formula  symmetry  case  functional  result
BCT-ZnO  -  +0.8% [001] uniaxial strain  DFT (PBEsol)  elastic strain energy 0.261 meV per atom; σ_uniaxial (tensile > 0) 0.921 GPa
orthorhombic Zn₇S₃Te₄  Imm2  [001], [100] shear strain component = +1.5%  r2SCAN meta-GGA  elastic strain energy 0.655 meV per atom; shearing stress 0.573 GPa
delafossite LaCuO₂  -  +3% [11-20] uniaxial strain, lateral dimensions fixed  DFT-LDA  elastic strain energy 8.146 meV per atom; σ_uniaxial (tensile > 0) 4.930 GPa
trigonal SrNiTeO₆  P312  +1.2% isotropic strain within the (0001) plane  r2SCAN+rVV10  elastic strain energy 3.282 meV per atom; average in-plane stress (tensile positive) 3.328 GPa
tetragonal ordered In₀.₅Ga₀.₅N  I-42d  -1% isotropic strain within the (001) plane  DFT (PBEsol)  elastic strain energy 1.608 meV per atom; average in-plane stress (tensile positive) -1.911 GPa
trigonal ordered Mg₀.₂₅Hg₀.₇₅S  P3m1  [1-100], [0001] shear strain component = +2.25%  MACE-MPA-0 (machine-learned potential)  elastic strain energy 0.495 meV per atom; shearing stress 0.271 GPa
rhombohedral ordered Ga₀.₇₅Al₀.₂₅N  R3m  +1.6% [11-20] uniaxial strain  r2SCAN meta-GGA  elastic strain energy 2.643 meV per atom; σ_uniaxial (tensile > 0) 4.715 GPa
cubic GaN  -  [110], [001] shear strain component = +3%  Tersoff (force field)  elastic strain energy 4.102 meV per atom; shearing stress 3.856 GPa
ordered chalcopyrite ZnSnP₂  -  -1% isotropic strain within the (001) plane  PET-OMat-S+D3(BJ) (machine-learned potential)  elastic strain energy 1.470 meV per atom; average in-plane stress (tensile positive) -1.058 GPa
luzonite Cu₃AsS₄  -  +1% [100] uniaxial strain  HSE06 hybrid DFT  elastic strain energy 0.329 meV per atom; σ_uniaxial (tensile > 0) 0.579 GPa
Sn2GeSSe5  P3m1  +1.8% shear strain between [11-20] and [1-100]  r2SCAN+D3(BJ)  elastic strain energy 0.942 meV per atom; shearing stress 0.682 GPa
rock-salt YN  Fm-3m  +3% uniaxial strain along [001]  PET-OMAD-S (machine-learned potential)  elastic strain energy 10.56 meV per atom; σ_uniaxial (tensile > 0) 7.468 GPa
trigonal MgAs₂O₆  P-31m  -2.4% [11-20] uniaxial strain  DFT-LDA  elastic strain energy 5.188 meV per atom; σ_uniaxial (tensile > 0) -6.848 GPa
rock-salt ScN  Fm-3m  +3% biaxial strain in the (110) plane  r2SCAN meta-GGA  elastic strain energy 30.18 meV per atom; average in-plane stress (tensile positive) 13.52 GPa
tetragonal MgCd₂Hg₂Se₅ (magnesium cadmium mercury selenide)  I-4m2  -3.6% [110] uniaxial strain, lateral dimensions fixed  DFT (PBEsol)  elastic strain energy 7.275 meV per atom; σ_uniaxial (tensile > 0) -2.341 GPa
hexagonal GdCuO₂ (gadolinium copper oxide)  P6₃/mmc  -3% isotropic strain within the (0001) plane  MACE-MPA-0 (machine-learned potential)  elastic strain energy 16.44 meV per atom; average in-plane stress (tensile positive) -5.466 GPa
trigonal In₄NPAs₂  P3m1  +3% biaxial (10-10) strain at constant perpendicular cell length  HSE06 hybrid DFT  elastic strain energy 20.66 meV per atom; average in-plane stress (tensile positive) 4.230 GPa
magnesite (MgCO₃)  -  -1.5% isotropic strain within the (0001) plane  PET-OMat-S (machine-learned potential)  elastic strain energy 4.034 meV per atom; average in-plane stress (tensile positive) -4.397 GPa
tetragonal CuAgHgSnS₄  I-4  +2.25% biaxial (001) strain at constant perpendicular cell length  DFT (PBEsol)  elastic strain energy 9.729 meV per atom; average in-plane stress (tensile positive) 2.950 GPa
trigonal Th₂N₂Se  P-3m1  +2% [1-100] uniaxial strain, lateral dimensions fixed  PBEsol+SOC  elastic strain energy 5.101 meV per atom; σ_uniaxial (tensile > 0) 4.085 GPa
orthorhombic B₄P₃Sb  Amm2  +1.5% [100] uniaxial strain  GFN1-xTB (tight binding)  elastic strain energy 2.576 meV per atom; σ_uniaxial (tensile > 0) 4.158 GPa
tetragonal Cs₂PtF₄Cl₂  I4/mmm  -1% [001] uniaxial strain  r2SCAN meta-GGA  elastic strain energy 0.147 meV per atom; σ_uniaxial (tensile > 0) -0.206 GPa
MgZrN2  R-3m  -3% biaxial strain in the (0001) plane  r2SCAN+rVV10  elastic strain energy 36.69 meV per atom; average in-plane stress (tensile positive) -17.81 GPa
rhombohedral NaH₃N₃C₃O₃Cl  R3m  -0.75% isotropic strain within the (0001) plane  PET-OMat-S (machine-learned potential)  elastic strain energy 0.289 meV per atom; average in-plane stress (tensile positive) -0.431 GPa